Simulation summary

Compound & Space group & System & Method & Remark & Result \\
\hline
pyrochlore yttrium hafnate & - & - & r2SCAN0 & without LO-TO splitting & top zone-centre optical mode 824 1/cm \\
C14 HfFe2 & P63/mmc & - & r2SCAN+DMFT at 600 K with a fixed double counting, paramagnetic, with an assumed rate for phonons & - & DMFT-calculated specific electrical resistance at 600 K 114 μΩ-cm \\
B2 ZrRu & Pm3̄m, cubic & - & r2SCAN, from the Fermi surface & - & average plasma frequency 4.84 eV \\
Y₃InN₂(101̄2) surface & P6₃/mmc, hexagonal & - & r2SCAN & - & work function 2.98 eV \\
V₂SiO₅(010) surface & P1̄, triclinic & - & r2SCAN & - & VBM depth below vacuum 4.84 eV \\
AcOCl (actinium oxychloride) & P4/nmm, tetragonal & - & HSE06 & - & calculated band gap Eg 5.79 eV \\
Na2Al2(PO4)2(SO4) & Cc & element: P & the Bethe-Salpeter equation for an X-ray absorption spectrum (on r2SCAN's bands) & at one of P's 2 sites & BSE absorption cross-section at the first P K-edge peak 1.28 Mb \\
Ba₂As₂O₇ (barium pyroarsenate) & P1̄, triclinic & - & PBE0 & - & formation energy from the elements -2.18 eV/atom \\
BaScO₃ & Pm3̄m, cubic & - & r2SCAN & - & formation energy from the elements -3.05 eV/atom \\
Zr₂S₃ & C2/m, monoclinic & - & r2SCAN & - & net magnetization 0.00 μB/atom \\
LaBiSb & P4/nmm, tetragonal & - & r2SCAN+rVV10 & - & net magnetization 0.00 μB/atom \\
MgCuAs & F4̄3m, cubic & - & r2SCAN & - & bulk modulus 87 GPa \\